HSE06 run on tetragonal La2SrS2F4 (#139) finished: energy of formation = -3.58 eV/atom
HSE06 run on hexagonal Zr5Al intermetallic (#189) (remark: doubtful: it includes the strain energy of another functional's geometry) finished: energy of formation = -0.15 eV/atom
HSE06 run on monoclinic barium tantalum sulfide BaTa2S6 (#12) finished: energy of formation = -1.24 eV/atom
LAK run on triclinic CdZnAs2O7 (#1) (remark: doubtful: it includes the strain energy of another functional's geometry) finished: energy of formation = -1.58 eV/atom
BEEF-vdW run on orthorhombic Nb2Co3Ir3 intermetallic (#69) finished: energy of formation = -0.37 eV/atom
vdW-DF2 run on Hf2ZrTiS8 (Pm), sheet, 1 layer (remark: doubtful: it includes the strain energy of another functional's geometry) finished: energy of formation = -1.67 eV/atom
GGA-PBEsol run on orthorhombic Mo3WPt4 intermetallic (#42) finished: energy of formation = -0.34 eV/atom
optB88-vdW run on trigonal Ga2InN2As (#156) (remark: doubtful: it includes the strain energy of another functional's geometry) finished: energy of formation = -0.21 eV/atom
vdW-DF-cx run on ScZrRuFe (F-43m) (remark: doubtful: it includes the strain energy of another functional's geometry) finished: energy of formation = -0.41 eV/atom
r2SCAN-L run on tetragonal palladium platinum germanide PdPtGe (#119) (remark: doubtful: it includes the strain energy of another functional's geometry) finished: energy of formation = -0.39 eV/atom
r2SCAN+D3(BJ)-ATM run on Hf2TiGa2 (P4/mbm) (remark: doubtful: it includes the strain energy of another functional's geometry) finished: energy of formation = -0.54 eV/atom
r²SCAN run on orthorhombic PtPd2Ti3Ge2Si (#38) finished: energy of formation = -0.82 eV/atom